DFT results

amorphous InGaZnO4, reaction Zn-O + HF → Zn-F + H-O of one molecule with one Zn-O bond, lowest found in a search over such bonds by PBE0-D3(BJ) on r²SCAN+rVV10 geometries (remark: the same calculation in r2SCAN+rVV10 missed its lab check on reaction energies; a learned potential made the glass; the search is unsure in glasses with a metal; includes a lasting rearrangement of the glass) -> reaction energy (from the free gas and the empty glass, negative if favourable) -1.17 eV
clean Ru(0001), reaction Ru(tmm)(CO)3 → Ru(tmm)(CO)2* + CO* (Ru(tmm)(CO)3 = tricarbonyl(trimethylenemethane)ruthenium) at a full inhibitor layer of ethanethiol (bound by EtSH → C2H5S* + ½ H2; 6.3 per nm²), A = 1.57 nm² per cell by r²SCAN+rVV10 (remark: not checked against measurements; a spectator ligand has slipped on or left its metal; the inhibitors move aside, over an unknown barrier) -> reaction energy (from the separated reactants to the adsorbed products) 1.98 eV
clean TiN(100) surface, reaction [C6H5S]* + Ru(tmm)(CO)3 → [C6H5S]Ru(tmm)(CO)2* + CO (Ru(tmm)(CO)3 = tricarbonyl(trimethylenemethane)ruthenium) at a full inhibitor layer of benzenethiol (bound by PhSH → C6H5S* + ½ H2; 2.8 per nm²), A = 1.78 nm² per cell by rev-vdW-DF2//r²SCAN+rVV10 (remark: not checked against measurements; the separated products may be too high) -> reaction energy (from the separated reactants to the separated products) 0.91 eV
amorphous TiO2 with 4.1×10¹⁴ OH/cm², reaction O-[C3H9Si]* + MoCl5 → O-MoCl4* + [C3H9Si]Cl at a full inhibitor layer of (dimethylamino)trimethylsilane (bound by SiMe3(NMe2) + H* → SiC3H9* + C2H7N; 3.4 per nm²), less one molecule per cell,, A = 1.46 nm² per cell by optB88-vdW//r²SCAN+rVV10 (remark: not checked against measurements; one patch of a glass that a learned potential made; the separated products may be too high) -> reaction energy (from the separated reactants to the separated products) -1.04 eV
amorphous MoO3 slab with a surface OH density of 4.1 per nm², modeling the native oxide on molybdenum, reaction OH* + aniline → NHPh* + H2O, A = 1.46 nm² per cell by optB88-vdW//r²SCAN+rVV10 (remark: not checked against measurements; one patch of a glass that a learned potential made) -> reaction energy (from the separated reactants to the separated products) -0.19 eV
NH3(a) → NH2(a) + H(a) on the Mo(321) facet by RPBE//rev-vdW-DF2 (remark: not checked against measurements) -> reaction energy (each species adsorbed separately) -1.24 eV
reaction of adsorbed BH3 with adsorbed Cl to give adsorbed BH2 and adsorbed HCl on Rh(111) pre-covered with 6.0 Cl atoms per nm², in-plane cell area 1.01 nm² by rev-vdW-DF2 (remark: not checked against measurements) -> reaction energy (each species adsorbed separately) 0.31 eV
otherwise H-saturated Si(001)(2×1), reaction C(CH3)3* → H* + CH2C(CH3)2(g) (β-hydride elimination; the group's β H atom goes to the Si atom that bore the alkyl) at the two atoms of one dimer (Si-C(CH3)3 and Si-H), A = 2.36 nm² per surface cell by RPBE//r²SCAN+rVV10 (remark: not checked against measurements) -> reaction energy (to the separated products) 0.36 eV
wurtzite CoO(0001) with 5.7 bridging OH per nm² (a model of cobalt's native oxide), reaction MoO2Cl2 → MoO2Cl* + Cl* at a full inhibitor layer of acetic acid (bound by AcOH + OH* → C2H3O2* + H2O; 5.7 per nm²), 1.40 nm² cell by HSE06-D3(BJ)//r²SCAN+rVV10 (remark: not checked against measurements; other bonds change too) -> reaction energy (from the separated reactants to the adsorbed products) 0.43 eV
CH2N(ad) → CH2(ad) + N(ad) on β-Mo2N(001) (Mo/N-terminated) by r²SCAN+rVV10//rev-vdW-DF2 (remark: not checked against measurements) -> reaction energy (each species adsorbed separately) -0.34 eV
the reaction cyclo[CH(O)CH2CH2CHCHCH2CH2CH]* → cod* + O* on Ir(111), cod: 1,5-cyclooctadiene by rev-vdW-DF2 (remark: not checked against measurements) -> reaction energy (each species adsorbed separately) -0.23 eV
reaction SiCH3(a) → CH3(a) + Si(a) on NiSi2(111) (Si termination) by rev-vdW-DF2 (remark: not checked against measurements) -> reaction energy (each species adsorbed separately) -0.48 eV
Al(C2H5)Cl2_ads → Al(C2H5)Cl_ads + Cl_ads on aluminum-terminated RuAl(100) by optB88-vdW//rev-vdW-DF2 (remark: this method puts whole depositions too far uphill) -> reaction energy (each species adsorbed separately) 0.48 eV
α-cristobalite SiO2(101) with 4.9 single silanols per nm², reaction O-BCl2* + NH3 → O-BCl(NH2)* + HCl (co-reactant's ligand exchange; following O-H* + BCl3 → O-BCl2* + HCl; the grafted B is bonded to one O of the surface), 1.63 nm² cell by RPBE//r²SCAN+rVV10 (remark: not checked against measurements; other bonds change too) -> reaction energy (from the separated reactants to the separated products) -0.43 eV
the reaction CF3CCHC(CF2)O* → CF2CCHC(CF2)O* + F* on Al-terminated θ-CuAl2(001) by r²SCAN+rVV10//rev-vdW-DF2 (remark: not checked against measurements) -> reaction energy (each species adsorbed separately) -1.03 eV
NiAl(110) with 1.1 Cl per nm² on its terrace, etch step *AlCl2 + *Cl → AlCl3(g) (the Al is an adatom, and takes Cl from the terrace), 0.92 nm² cell by rev-vdW-DF2//r²SCAN+rVV10 (remark: not checked against measurements) -> reaction energy (to the separated products) 1.44 eV, reaction energy (to the adsorbed products, before desorption) 0.04 eV, desorption energy of the gaseous product 1.41 eV, reaction energy (to the adsorbed product in its lowest form found) -0.22 eV, desorption energy of the gaseous product (from its lowest adsorbed form found) 1.67 eV
bond scission in adsorbed SiClF3 yielding SiClF2* + F* on the Ni/Si termination of NiSi(010) (Miller indices for b < a < c) by RPBE//rev-vdW-DF2 (remark: not checked against measurements) -> reaction energy (each species adsorbed separately) -0.49 eV
otherwise H-saturated Ge(001)(2×1), reaction H* + Cl* → HCl(g) (recombinative desorption) at the two atoms of one dimer (Ge-H and Sn-Cl), A = 2.56 nm² per surface cell by r²SCAN+rVV10 (remark: not checked against measurements) -> reaction energy (to the separated products) 1.96 eV, reaction energy (to the adsorbed products, before desorption) 1.68 eV, desorption energy of the gaseous product 0.28 eV
CH2N* → CH2* + N* on the Si-terminated tetragonal MoSi2(112) surface by optB88-vdW//rev-vdW-DF2 (remark: not checked against measurements; the surface itself rearranges) -> reaction energy (each species adsorbed separately) -0.53 eV
amorphous Si3N4, surface groups: 4.3 NH2/nm² + 4.3 NH/nm², reaction N-H* + Ru(EtCp)2 → N-Ru(EtCp)* + EtCpH (Ru(EtCp)2 = bis(ethylcyclopentadienyl)ruthenium) at a full inhibitor layer of butylamine (bound by BuNH2 → C4H11N*; 1.7 per nm²), less one molecule per cell,, A = 1.16 nm² per cell by rev-vdW-DF2//r²SCAN+rVV10 (remark: not checked against measurements; its edge-sharing tetrahedra may be unusually reactive; one patch of a glass that a learned potential made; the slab has a lower form) -> reaction energy (from the separated reactants to the adsorbed products) 1.41 eV
breakup of surface-bound SiI2 into surface-bound SiI and I fragments on (021)-oriented, Si-terminated C49 TiSi2 (crystal axes chosen so that a < c < b) by optB88-vdW//rev-vdW-DF2 (remark: not checked against measurements; an adsorbate has partly split) -> reaction energy (each species adsorbed separately) -0.79 eV
reaction W((CH3)3CN)2(N(CH3)2)2* + O* → W(CH3C(CH2)(CH3)N)((CH3)3CN)(N(CH3)2)2* + OH* on W(110) by rev-vdW-DF2 (remark: this method puts whole depositions too far uphill) -> reaction energy (each species adsorbed separately) 0.61 eV
conversion of AlF* + H* to Al* + HF* over Al3Ta(110) with Al termination by RPBE//rev-vdW-DF2 (remark: this method puts whole depositions too far uphill) -> reaction energy (each species adsorbed separately) 1.05 eV
clean Co(0001), reaction [C4H9S]* + HfCl4 → Cl* + [C4H9S]HfCl3 at a full inhibitor layer of butanethiol (bound by BuSH → C4H9S* + ½ H2; 6.1 per nm²), A = 1.47 nm² per cell by rev-vdW-DF2//r²SCAN+rVV10 (remark: not checked against measurements) -> reaction energy (from the separated reactants to the adsorbed products) 0.54 eV